Q: What does r2SCAN+rVV10 give for Hf3CrSe8 (hafnium chromium selenide) (P-3m1, trigonal)?
A: The volume is 24.0 Å³/atom.

Task: estimate the r2SCAN result for TiCo6Si5 (Cmmm) (at 1.5 GPa).
Answer: density of states within about 0.4 eV of the Fermi level 0.368 states/eV per atom, spin polarisation near the Fermi level 21.99 % and largest spin moment on one atom 1.103 μB

Task: estimate the PBEsol result for RhNiPd4 intermetallic (Amm2, orthorhombic).
Answer: volume 13.9 Å³/atom

Task: estimate the PBEsol result for CuCrTe2 (copper chromium telluride) (Cm, monoclinic) (remark: not the ground state).
Answer: volume 22.6 Å³/atom

Q: What does HSE06 give for TiZr2Ru4Ge2Si2 (Immm, orthorhombic)?
A: The density of states within about 0.4 eV of the Fermi level is 0.399 states/eV per atom.

Q: What does LDA give for FePdS2 (P-6m2) (at 8 GPa) (remark: doubtful)?
A: The net moment is 0.00 μB/atom.

Q: What does optPBE-vdW give for Cr3Ni5 (Cmmm) (remark: doubtful)?
A: The density of states within about 0.2 eV of the Fermi level is 1.446 states/eV per atom, the spin polarisation near the Fermi level is 34.60 % and the largest spin moment on one atom is 1.948 μB.

Q: What does MACE-MPA-0 (machine-learned potential) give for W3Mo2Ru5 (P4/mmm) (remark: without LO-TO splitting)?
A: The top optical phonon is 189 cm-1.

Task: estimate the PBEsol result for K4InBrCl4 (Cm, monoclinic) (remark: doubtful).
Answer: mean electron mass 0.61 m_e

Q: What does r2SCAN give for ordered GaP0.5As0.5 (R-3m, rhombohedral)?
A: The volume is 21.7 Å³/atom.

Task: estimate the r2SCAN result for Sc2FeAl4Si2 (scandium iron aluminum silicide) (I4/mmm, tetragonal).
Answer: bulk modulus 106 GPa

Task: estimate the r2SCAN result for PdIn2F5 (palladium indium fluoride) (P4/mmm, tetragonal) ((001) in-plane biaxial strain of +2%).
Answer: theoretical band gap 0.00 eV

Q: What does LDA give for beta-oxygen (O) (under 0.5 GPa)?
A: The net moment is 1.00 μB/atom.

Task: estimate the LDA result for CaAs (P63/mmc) (started as wurtzite).
Answer: theoretical band gap 0.00 eV

Task: estimate the TM result for FeNi9Pd2 intermetallic (P4/mmm, tetragonal).
Answer: net moment 0.79 μB/atom

Q: What does HSE06+D3 give for LaFCl2 (R3m, rhombohedral) (uniaxial strain ∥ [1-100]: +1%)?
A: The hole mass (harmonic mean over directions) is 1.232 m_e, the energy relative to the unstrained cell is 0.570 meV/atom and the uniaxial stress, positive in tension is 0.758 GPa.